First-principles data

r2SCAN meta-GGA run on As for Ge in plane 3 (site 3, with 3 Ge and 1 Si as neighbours) at a contact of amorphous Ti0.33(Si,Ge)0.67 on Si0.5Ge0.5, sample 3 finished: volume added by the dopant = 0.135 Å³, energy left once the dopant is taken out = 0.00074 eV, volume change left once the dopant is taken out, in size = 0.23 Å³
r2SCAN meta-GGA run on tin atom replacing germanium at site 4 (atomic plane 3, 4 Si in the first coordination shell) in sample 2 of the junction between Si₀.₅Ge₀.₅ and amorphous Ni₀.₅₀(Si,Ge)0.50 finished: volume added by the dopant = 6.22 Å³, energy left once the dopant is taken out = -0.0031 eV, volume change left once the dopant is taken out, in size = 0.30 Å³
r2SCAN meta-GGA run on gallium impurity replacing silicon at film site 1, surrounded by 4 Si atoms, in sample 4 of an amorphous Ti₀.₃₃Si₀.₆₇ contact to silicon finished: volume added by the dopant = 3.60 Å³, energy left once the dopant is taken out = 0.0021 eV, volume change left once the dopant is taken out, in size = 0.20 Å³
r2SCAN meta-GGA run on S_Si at the a-Ti₀.₅₀(Si,Ge)0.50/Si₀.₅Ge₀.₅ contact (sample 13, plane 3, site 2, neighbours: 1 Ge, 3 Si) finished: volume added by the dopant = 5.51 Å³, energy left once the dopant is taken out = 0.00098 eV, volume change left once the dopant is taken out, in size = 0.10 Å³
r2SCAN meta-GGA run on substitutional S on Si site 9 (6 Ti and 3 Si neighbors) in the film of the amorphous Ti₀.₅₀Si₀.₅₀/Si contact (sample 1) finished: volume added by the dopant = 2.11 Å³, energy left once the dopant is taken out = 0.00031 eV, volume change left once the dopant is taken out, in size = 0.047 Å³
r2SCAN meta-GGA run on substitutional As on Si site 1 (1 Ni and 3 Si neighbors) in the film of the amorphous Ni₀.₅₀Si₀.₅₀/Si contact (sample 3) finished: volume added by the dopant = 3.06 Å³, energy left once the dopant is taken out = 0.0014 eV, volume change left once the dopant is taken out, in size = 0.10 Å³
r2SCAN meta-GGA run on phosphorus dopant replacing silicon at site 4 of atomic plane 3 (coordinated by 4 Si) at the interface between silicon and amorphous Ti₀.₅₀Si₀.₅₀, wide sample 5 finished: volume added by the dopant = -2.78 Å³, energy left once the dopant is taken out = 0.0032 eV, volume change left once the dopant is taken out, in size = 0.44 Å³
r2SCAN meta-GGA run on Se_Si at the a-Ti₀.₃₃(Si,Ge)0.67/Si₀.₅Ge₀.₅ contact (sample 4, plane 4, site 2, neighbours: 3 Ge, 1 Si) finished: volume added by the dopant = 7.86 Å³, energy left once the dopant is taken out = 0.00081 eV, volume change left once the dopant is taken out, in size = 0.036 Å³
r2SCAN meta-GGA run on Sb for Si in the film (site 3, with 3 Y and 3 Si as neighbours) at a contact of amorphous Y0.33Si0.67 on Si, sample 4 finished: volume added by the dopant = 17.9 Å³, energy left once the dopant is taken out = -0.010 eV, volume change left once the dopant is taken out, in size = 0.67 Å³
r2SCAN meta-GGA run on substitutional Sb on Ge site 1 of plane 3, with 4 Ge nearest neighbors, in sample 1 of an amorphous Ti₀.₅₀Ge₀.₅₀ contact to Ge finished: volume added by the dopant = 8.93 Å³, energy left once the dopant is taken out = -9e-05 eV, volume change left once the dopant is taken out, in size = 0.31 Å³
r2SCAN meta-GGA run on Sb for Si in plane 1 (site 2, with 2 Mo and 3 Si as neighbours) at a contact of amorphous Mo0.33Si0.67 on Si, sample 1 finished: volume added by the dopant = 11.1 Å³, energy left once the dopant is taken out = 0.0012 eV, volume change left once the dopant is taken out, in size = 0.51 Å³
r2SCAN meta-GGA run on selenium dopant replacing silicon at site 8 of atomic plane 5 (coordinated by 4 Si) at the interface between silicon and amorphous Ti₀.₅₀Si₀.₅₀, wide sample 1 finished: volume added by the dopant = 1.80 Å³, energy left once the dopant is taken out = 0.00049 eV, volume change left once the dopant is taken out, in size = 0.26 Å³